First-principles data

Calculations on a free-standing (112) film of 8 cation layers cut from tetragonal (P42/nmc) ZrO2 (indexed on a 3.6 × 3.6 × 5.2 Å cell, with 2 × (O replaced by 2 F) on each face per 37 Å² cell) with r2SCAN+rVV10 (remark: not checked against measurements; the k-mesh can miss a band edge) yield an E_vac − E_CBM(bulk) averaged over both faces of 4.87 eV.